## cubic SiC (F-43m), in tension along [100], other stresses relaxed
r2SCAN meta-GGA results
shortest Si-C distance (among the unstrained crystal's neighbours, at the highest stress): 2.12 Å
longest Si-C distance (among the unstrained crystal's neighbours, at the highest stress): 2.12 Å

## gaseous SiMe2I2⁺, doublet, rearranged, cation of: diiododimethylsilane
ωB97X-D3(BJ) results
shortest Si-C distance: 1.835 Å
shortest Si-I distance: 2.465 Å

## gaseous SiMe3(OCH2CF3)⁺, doublet, cation of: trimethyl(2,2,2-trifluoroethoxy)silane
ωB97X-D3(BJ) results
shortest Si-C distance (center to ligand): 1.833 Å
longest Si-C distance (center to ligand): 2.192 Å
Si-O distance: 1.608 Å
smallest C-Si-C angle: 98 degrees
largest C-Si-C angle: 121 degrees
smallest C-Si-O angle: 100 degrees

## gaseous SiMe2(OiPr)⁻, singlet, anion of: isopropoxodimethylsilicon
ωB97X-D3(BJ) results
shortest Si-C distance (center to ligand): 1.936 Å
longest Si-C distance (center to ligand): 1.947 Å
Si-O distance: 1.759 Å
C-Si-C angle: 96 degrees
smallest C-Si-O angle: 96 degrees
largest C-Si-O angle: 99 degrees